| Crystal | Case | Method | Remark | Result |
|---|---|---|---|---|
| gaseous AsH(NEtMe)2 | name: bis(ethylmethylamino)arsine | binary-encounter-Bethe (BEB) theory on G0W0 levels//ωB97X-D3(BJ) | not checked against measurements | total electron-impact ionization cross section at 8 eV 0.0126 Å²; total electron-impact ionization cross section at 10 eV 0.630 Å²; total electron-impact ionization cross section at 12 eV 1.66 Å²; total electron-impact ionization cross section at 15 eV 4.43 Å²; total electron-impact ionization cross section at 20 eV 10.6 Å²; total electron-impact ionization cross section at 30 eV 19.5 Å² |
| gaseous RhCp(C4H6) | name: (butadiene)(cyclopentadienyl)rhodium | binary-encounter-Bethe (BEB) theory on G0W0 levels//ωB97X-D3(BJ) | not checked against measurements | total electron-impact ionization cross section at 8 eV 0.176 Å²; total electron-impact ionization cross section at 10 eV 1.45 Å²; total electron-impact ionization cross section at 12 eV 3.35 Å²; total electron-impact ionization cross section at 15 eV 6.92 Å²; total electron-impact ionization cross section at 20 eV 13.3 Å²; total electron-impact ionization cross section at 30 eV 22.3 Å² |
| gaseous HfOBr | name: bromooxohafnium | binary-encounter-Bethe (BEB) theory on G0W0 levels//ωB97X-D3(BJ) | not checked against measurements | total electron-impact ionization cross section at 8 eV 0.0219 Å²; total electron-impact ionization cross section at 10 eV 0.364 Å²; total electron-impact ionization cross section at 12 eV 1.02 Å²; total electron-impact ionization cross section at 15 eV 2.99 Å²; total electron-impact ionization cross section at 20 eV 5.59 Å²; total electron-impact ionization cross section at 30 eV 8.56 Å² |
| gaseous PhNHMe | name: N-methylaniline | binary-encounter-Bethe (BEB) theory on G0W0 levels//ωB97X-D3(BJ) | not checked against measurements | total electron-impact ionization cross section at 8 eV 0.0732 Å²; total electron-impact ionization cross section at 10 eV 0.695 Å²; total electron-impact ionization cross section at 12 eV 1.61 Å²; total electron-impact ionization cross section at 15 eV 3.64 Å²; total electron-impact ionization cross section at 20 eV 7.83 Å²; total electron-impact ionization cross section at 30 eV 14.0 Å² |
| gaseous Mn(MeCp) | name: (methylcyclopentadienyl)manganese | binary-encounter-Bethe (BEB) theory on G0W0 levels//ωB97X-D3(BJ) | not checked against measurements | total electron-impact ionization cross section at 8 eV 0.265 Å²; total electron-impact ionization cross section at 10 eV 1.28 Å²; total electron-impact ionization cross section at 12 eV 2.33 Å²; total electron-impact ionization cross section at 15 eV 4.37 Å²; total electron-impact ionization cross section at 20 eV 8.25 Å²; total electron-impact ionization cross section at 30 eV 13.7 Å² |
| gaseous NbO | name: niobium monoxide | binary-encounter-Bethe (BEB) theory on G0W0 levels//ωB97X-D3(BJ) | not checked against measurements | total electron-impact ionization cross section at 8 eV 0.214 Å²; total electron-impact ionization cross section at 10 eV 1.08 Å²; total electron-impact ionization cross section at 12 eV 1.83 Å²; total electron-impact ionization cross section at 15 eV 3.17 Å²; total electron-impact ionization cross section at 20 eV 4.83 Å²; total electron-impact ionization cross section at 30 eV 6.59 Å² |
| gaseous W(vtms)(CO)4 | name: tetracarbonyl(vinyltrimethylsilane)tungsten | binary-encounter-Bethe (BEB) theory on G0W0 levels//ωB97X-D3(BJ) | not checked against measurements | total electron-impact ionization cross section at 8 eV 0.220 Å²; total electron-impact ionization cross section at 10 eV 1.48 Å²; total electron-impact ionization cross section at 12 eV 2.93 Å²; total electron-impact ionization cross section at 15 eV 5.96 Å²; total electron-impact ionization cross section at 20 eV 13.8 Å²; total electron-impact ionization cross section at 30 eV 25.3 Å² |
| gaseous Rh(NH2) | name: amidorhodium | binary-encounter-Bethe (BEB) theory on Hartree-Fock orbitals with an ωB97M-V threshold | not checked against measurements | total electron-impact ionization cross section at 8 eV 0.0383 Å² |